Calculated properties

| compound | system | method | remark | E_kin,proj(t = 38.6 fs) [eV] | E_kin,proj(t = 45.5 fs) [eV] | E_kin,proj(t = 65 fs) [eV] | E_kin,proj(t = 84.9 fs) [eV] | E_kin,proj(t = 251.6 fs) [eV] | E_kin,proj(t = 374.5 fs) [eV] |
|---|---|---|---|---|---|---|---|---|---|
| Cl-saturated (2×1) dimer surface of Si(100), one Cl per dimer atom, after 3.4 nm⁻² of Cl→F exchange | one impact of a neutral 25 eV Ar atom, incident along the normal, on a line that passes 1.55 Å from F 1.5 Å above the top and 1.89 Å from Si at the top, slab at 0 K, depths below the host's highest atom, negative above it | r2SCAN molecular dynamics | one trajectory, not a mean | 17.83 | 15.32 | 6.05 | 0.64 | 0.19 | 1.17 |